Computed values

tetragonal CuFeS2 in #82, +4.5% uniaxial strain along [001]
functional: DFT-PBEsol
strain averaged over the two transverse directions: -1.887 %

tetragonal Ti5Se4 in #87
functional: hybrid DFT (HSE06)
mean atomic volume: 18 Å³ per atom